Formula	Symmetry	System	Method	Cell volume per atom [Å3/atom]
orthorhombic In<sub>2</sub>Al<sub>2</sub>N<sub>3</sub>As	Cmm2, #35	under 4.5 GPa pressure	DFT-r2SCAN	14.9
tetragonal NbRh<sub>2</sub>Hg	I4/mmm, #139	(001)-plane biaxial strain: +2%	r2SCAN+SOC	16.1
ScNbO4	C2/m	+0.8% biaxial strain in the (001) plane	MACE-MPA-0 (machine-learned potential)	14.4
tetragonal Y<sub>3</sub>Au<sub>2</sub>Ag	P4/mmm, #123	-	DFT-r2SCAN	23.3